Calculated properties

Hf5Si3 in P63/mcm by LDA => electronic density of states near the Fermi level (within about 0.4 eV) 0.493 states/eV per atom
rhombohedral NiTe in R3m, Se replacing Te, 1/15 substitution by optB88-vdW => electronic density of states near the Fermi level (within about 0.4 eV) 0.568 states/eV per atom
orthorhombic YSc3BiTe3 in Amm2 by PBEsol => calculated bandgap energy 0.00 eV
trigonal Tl2ZrF6(10-10) surface in P-3m1, 5.3 Å slab by GW (G0W0@PBEsol) (remark: doubtful) => calculated direct gap Eg,dir 9.082 eV
Mg2Cd2ZnS5 in Imm2, Te substituting for S (site 5 of 5), 1 in 15 by DD-r2SCANH => calculated largest Eg near the Fermi energy 3.403 eV, calculated occupied-unoccupied gap 3.403 eV
rhombohedral LaY4Se5(11-20) surface in R-3m, 6.1 Å slab by PET-OMAD-S (machine-learned potential) => E_surf 0.87 J/m^2
tetragonal Ti3Pd2 in P4/mmm by PBEsol => lowest zone-center optical phonon frequency (negative if imaginary) 53.63 cm^-1
triclinic Mg8Rh2Au in P-1, neutral H interstitial, periodic cell with 33 atoms by WC => electronic density of states near the Fermi level (within about 0.4 eV) 0.338 states/eV per atom